First-principles data

We ran BEEF-vdW on rev-vdW-DF2 geometries on an ordered monolayer of the phosphonic acid C4H11O3P (R-PO(OH)2 → RPO3H* + ½ H2, R = butyl) on Au(111) (clean surface) (3.92 molecules per nm², 2 per cell) (remark: this kind of calculation missed its lab check; such changes were mostly too negative; without the herringbone reconstruction) and found that its change in work function on coating is -0.83 eV.

We ran r²SCAN+rVV10 on a shorted MIM structure with rhodium-terminated RhAl(001) plates and a (001)-oriented P4mm BaTiO3 insulator (17 cation planes thick, ending in TiO2, CsCl-type RhAl strained to fit the film, abrupt single-domain model, planes counted from the interface that the polarization points away from) (remark: not checked against measurements; the electrode is strained by up to 5.7%) and found that its mean cation Bader charge in cation plane 13 is 2.29 e, its mean cation Bader charge in cation plane 14 is 1.56 e, its mean cation Bader charge in cation plane 15 is 2.29 e, its mean cation Bader charge in cation plane 16 is 1.56 e and its mean cation Bader charge in cation plane 17 is 2.09 e.

When an O atom (bonded to 2 In and 2 Zn; 3.19 Å from the defect) at interstitial H (charge +1; as a hydroxyl; nearest metals In at 2.3 Å, Zn at 2.5 Å, In at 2.6 Å, In at 2.6 Å and In at 2.9 Å) in amorphous In-Zn-O with In:Zn = 1:1 is calculated with LAK on r²SCAN geometries (remark: such values missed their lab check; a learned potential made the glass), the quadrupole coupling C_Q of ¹⁷O is 1.04 MHz.

We ran ωB97M-V/SMD//B3LYP-D4 on the first transition state in the aqueous cleavage of the B-N bond of B(OH)2-NHB(NH2)2 (a cluster model of boron nitride) by OH⁻ (3 further explicit waters, etchant at 1 mol/L, associative path; at this point: B-O forms and H transfer) and found that its B-N Wiberg bond order (bond to the leaving group) is 0.89, its intrinsic atomic orbital charge on the central B is 0.85 e, its intrinsic atomic orbital charge on the leaving N is -0.88 e and its B-O Wiberg bond order (forming bond) is 0.35.

We ran rev-vdW-DF2 on the reaction Ni(CO)4(g) + 2 SiH3CH3(g) → NiSi2(s) + 4 CO(g) + 2 H2(g) + 2 CH4(g) (remark: this method missed its lab check, putting depositions too far uphill) and found that its electronic reaction energy is 0.92 eV, its reaction free energy with each gas at 1 bar (200 °C) is -2.08 eV, its reaction free energy with each gas at 1 bar (300 °C) is -2.67 eV and its reaction free energy with each gas at 1 bar (400 °C) is -3.25 eV.

We ran DFT-PBEsol on the loosely packed step along the [1-100] direction on the (0001) facet of Co in P63/mmc, hexagonal (unreconstructed, one layer high, from the vicinal (11-26) surface with terraces 3.7 Å wide, mean of two alternating steps, mean over the Co atoms with 10 neighbours within 2.92 Å) and found that its outward displacement from the bulk site (normal to the vicinal surface) is 0.00 Å, its mean change in its bond lengths from the bulk is -0.8 %, its centre of its occupied d states (relative to the Fermi level) is -2.12 eV and its atomic magnetic moment is 1.63 μB.

When gaseous SiHF2 (name: difluorosilyl radical) is calculated with binary-encounter-Bethe (BEB) theory on Hartree-Fock orbitals with an ωB97M-V threshold (remark: not checked against measurements), the electron-impact ionization rate coefficient (Maxwellian electrons, kT = 2 eV) is 9.9e-17 m³/s, the electron-impact ionization rate coefficient (Maxwellian electrons, kT = 3 eV) is 7.1e-16 m³/s, the electron-impact ionization rate coefficient (Maxwellian electrons, kT = 5 eV) is 4.6e-15 m³/s and the electron-impact ionization rate coefficient (Maxwellian electrons, kT = 10 eV) is 2.6e-14 m³/s.

We ran DFT (LDA) on monolayer PtSe2 sliding on monolayer ZrS2 from the antiparallel AbC AcB to the antiparallel AbC BaC configuration (sites lettered from the bottom, anions in capitals, strained to a common lattice) (remark: not checked against measurements) and found that its lattice constant is 3.643 Å, its change in the electrostatic potential step (vacuum above minus below) is -139.4 mV, its switchable 2D polarization (half the magnitude of the change in the vertical dipole per area) is 0.617 pC/m, its sliding barrier (out of AbC AcB stacking) is 27.30 meV per unit cell, its sliding barrier per area (out of AbC AcB stacking) is 2.375 meV/Å² and its sliding barrier (out of AbC BaC stacking) is 4.51 meV per unit cell.

When a neutral N atom interacting with a neutral Tc atom in vacuum (lowest electronic state found, head-on collision, by centre-of-mass energy) is calculated with scalar-relativistic MP2 (remark: not checked against measurements), the distance of closest approach (at 1 eV) is 1.251 Å, the distance of closest approach (at 3 eV) is 1.217 Å, the distance of closest approach (at 10 eV) is 1.131 Å, the distance of closest approach (at 30 eV) is 0.995 Å, the distance of closest approach (at 100 eV) is 0.809 Å and the distance of closest approach (at 300 eV) is 0.627 Å.

When the product complex of the gas-phase ligand exchange Hf(CH3O)4 + Al(CH3)3 → Hf(CH3O)3(CH3) + Al(CH3O)(CH3)2 (singlet) is calculated with r²SCAN-D4//ωB97X-D3(BJ) (remark: not checked against measurements), the enthalpy at 298 K relative to the separated reactants is -178.5 kJ/mol.

When gaseous Sb(NH2)2 (name: diamidoantimony) is calculated with ωB97M-V without VV10//ωB97X-D3(BJ), the dipole moment is 0.40 D.

When a neutral B atom interacting with a neutral Ba atom in vacuum (lowest electronic state found, relative to the separate atoms) is calculated with scalar-relativistic PBE0 (remark: not checked against measurements), the interaction energy (0.15 Å apart) is 9148.6 eV, the interaction energy (0.2 Å apart) is 5304.7 eV, the interaction energy (0.25 Å apart) is 3292.0 eV, the interaction energy (0.3 Å apart) is 2170.4 eV, the interaction energy (0.35 Å apart) is 1512.6 eV and the interaction energy (0.4 Å apart) is 1098.8 eV.

We ran r²SCAN on r²SCAN+rVV10 geometries on reacted H2S (split into S (on Ru) and 2 × H (on Ru)) on adsorbate-free Ru (0001) facet (coverage 0.99 per nm²) (remark: other products may be lower) and found that its work function with the adsorbate is 5.09 eV.

We ran ωB97M-V//ωB97X-D3(BJ) on gaseous Ru(NH2) (name: amidoruthenium) and found that its ground-state spin multiplicity is 4.

We ran HSE06 on r²SCAN geometries on an O atom (bonded to 4 In at 2.13 to 2.34 Å) in low-density a-InGaZnO4 model with ρ = 5.53 g·cm⁻³ (defect-free, quenched sample 8) (remark: such values missed their lab check; a learned potential made the glass) and found that its quadrupole coupling C_Q of ¹⁷O is 3.47 MHz.

When gaseous ZnF⁻ (singlet, anion of: zinc monofluoride) is calculated with ωB97X-D3(BJ), the zero-point energy is 0.024 eV and the harmonic wavenumber is 391 cm-1.